C$_{9}$H$_{8}$Cl$_{3}$NO$_{2}$ [P$\bar{1}$] by r²SCAN+rVV10 => C$_{44}$ 4.2 GPa, C$_{55}$ 11.5 GPa, C$_{66}$ 7.6 GPa, C$_{14}$ -0.4 GPa, C$_{15}$ 1.1 GPa, C$_{16}$ 2.3 GPa
C$_{24}$H$_{16}$Cd$_{2}$N$_{14}$O$_{6}$ [P$\bar{1}$] by r²SCAN+rVV10 => C$_{45}$ -2.1 GPa, C$_{46}$ 1.8 GPa, C$_{56}$ -0.9 GPa